r2SCAN gives BaPbGa4O8 (Pm, monoclinic) an average nearest-neighbor distance at the 4-coordinate Ga site of 1.848 Å.
r2SCAN gives Ga3B2As4Sb (Cm, monoclinic) an average nearest-neighbor distance at the 4-coordinate Ga site of 2.441 Å.
PBEsol gives SrMnNiGa2 (C2, monoclinic) an average nearest-neighbor distance at the 4-coordinate Ga site of 2.428 Å.
HSE06 predicts that CsGaSe3 (Cc, monoclinic) has an average nearest-neighbor distance at the 4-coordinate Ga site of 2.413 Å.